Simulation summary

When Co substituting for Al at the Σ3 (112)[1-10] symmetric tilt grain boundary in CsCl-type NiAl (boundary loaded with 1.24 solute atoms per nm²) is calculated with LDA + Landauer transport (remark: the same calculation in r2SCAN missed its lab check on pure metals' clean boundaries; the functionals differ widely on the added resistance; what a magnetic solute adds depends strongly on the functional; may not be converged), the change in specific resistance relative to the clean grain boundary is 0.129 fΩ m², the specific resistance is 0.402 fΩ m², the average reflection probability R is 29.7 % and the G/A (Landauer) is 0.7390 ×10¹⁵ S/m². When Ag at the Σ11 [1-10] symmetric tilt grain boundary with (332) boundary plane in fcc Cu (solute in place of Cu, solute density per area 3.34 nm⁻²) is calculated with r2SCAN + Landauer transport (remark: this method missed its lab check on pure metals' clean boundaries; may not be converged), the change in specific resistance relative to the clean grain boundary is 0.014 fΩ m², the specific resistance is 0.196 fΩ m², the average reflection probability R is 18.0 % and the G/A (Landauer) is 0.9200 ×10¹⁵ S/m².